| Compound | Symmetry | System | Method | Remark | γ_surf [J m-2] | expt. |
|---|---|---|---|---|---|---|
| Ga₄AlSb₅ | R3m | (11-20) facet, 4.3 Å film | PBE+D3 | doubtful: it includes the strain energy of another functional's geometry | 0.55 | - |
| titanium monoboride | Pnma | (001) facet, 4.5 Å film | rev-vdW-DF2 | doubtful: it includes the strain energy of another functional's geometry | 3.35 | - |
| LiAg₂Cd | P4/mmm | (110) facet, 4.5 Å film | DFT-PBEsol | - | 0.77 | - |
| B32 LiZn | - | (111) facet, 3.6 Å film | PET-MAD-S 1.6 (machine-learned potential) | - | 0.54 | - |
| tetragonal WSi2 | I4/mmm | (101) surface, 9.0 Å film | DFT-PBEsol | doubtful: it includes the strain energy of another functional's geometry | 2.46 | - |
| γ-titanium monoaluminide | - | (110) facet, 8.0 Å film | SevenNet-l3i5 (machine-learned potential) | - | 1.51 | - |
| CdHgS₂ | R3m | (11-20) facet, 4.2 Å film | PET-OMat-S (machine-learned potential) | - | 0.20 | - |
| Ga₃AsSb₂ | I-4m2 | (100) facet, 8.5 Å film | DFT-PBEsol | - | 0.58 | - |
| TiNbCu₄ | Amm2 | (110) facet, 7.7 Å film | WC | doubtful: it includes the strain energy of another functional's geometry | 2.46 | - |
| GaAl | Aem2 | (100) surface, 13.7 Å film | DFT-PBE | - | 0.66 | - |
| TiVO₄ | Cmmm | (010) facet, 9.8 Å film | SevenNet-0 (machine-learned potential) | - | 0.49 | - |
| Zn5S2Se2Te | Imm2 | (100) surface, 6.0 Å film | DFT-r2SCAN | - | 0.45 | - |
| aluminium | - | (001) facet, 16.1 Å film | EAM (force field) | - | 1.00 | Al (Fm-3m): mean surface energy = 0.98 J/m² (solid-vapor surface) |
| indium metal | I-43d | (001) facet, 9.0 Å film | DFT-r2SCAN | - | 0.45 | In (I4/mmm): mean surface energy = 0.674 J/m² (high temperature, near melting point) |
| cubic sodium tetrathioantimonate | - | (001) facet, 17.8 Å film | DFT-r2SCAN | - | 0.28 | - |
| LiFeP | P4/nmm | (100) facet, 9.2 Å film | DFT-PBEsol | doubtful: it includes the strain energy of another functional's geometry | 1.83 | - |
| cubic trisodium bismuthide | - | (110) facet, 8.1 Å film | MS2 | doubtful: it includes the strain energy of another functional's geometry | 0.44 | - |
| CoNiGeSi | P2₁ | (100) facet, 9.0 Å film | DFT-PBEsol | - | 1.46 | - |
| monoclinic NaOH | P21/m | (010) surface, 8.4 Å film | SCAN | doubtful: it includes the strain energy of another functional's geometry | 0.54 | - |
| B₂NP | R3m | (11-20) facet, 8.7 Å film | DFT-PBEsol | - | 0.63 | - |
| InAl₂PAs₂ | I-4m2 | (100) facet, 10.1 Å film | PET-MAD-S 1.6 (machine-learned potential) | - | 0.77 | - |
| N-phase sodium niobium oxide | - | (11-20) facet, 8.1 Å film | PET-OMat-S+D3(BJ) (machine-learned potential) | - | 1.16 | - |
| rock-salt hafnium mononitride | Fm-3m | (110) facet, 11.3 Å film | DFT (LDA) | - | 3.37 | - |
| KNaH₂ | P4/mmm | (110) facet, 7.7 Å film | PET-OMat-S (machine-learned potential) | - | 0.09 | - |
| monoclinic KO3Cl | P21/m | (010) surface, 11.2 Å film | DFT (LDA) | - | 0.31 | - |
| MgSiO3 | C2/m | (001) surface, 5.5 Å film | DFT (LDA) | doubtful: it includes the strain energy of another functional's geometry | 1.76 | - |
| hexagonal trisodium antimonide | P6₃/mmc | (10-10) facet, 9.2 Å film | revTPSS | doubtful: it includes the strain energy of another functional's geometry | 0.68 | - |
| GaAl2 | I4/mmm | (001) surface, 17.6 Å film | PBE+D2 | doubtful: it includes the strain energy of another functional's geometry | 1.22 | - |
| beta-tin elemental silicon | I4₁/amd | (110) facet, 11.8 Å film | DFT-PBEsol | - | 1.34 | Si (Fd-3m): surface energy = 1.81 J/m² (single crystal, (110) face, double cantilever beam) |
| HfZrH4 | C2/m | (010) surface, 7.0 Å film | DFT-PBE | - | 1.80 | - |
| ferruccite (sodium fluoborate) | Cmcm | (001) facet, 13.8 Å film | DFT-PBEsol | doubtful: it includes the strain energy of another functional's geometry | 0.12 | - |
| ZrTiN2 | C2/m | (010) surface, 9.3 Å film | DFT-PBEsol | - | 2.70 | - |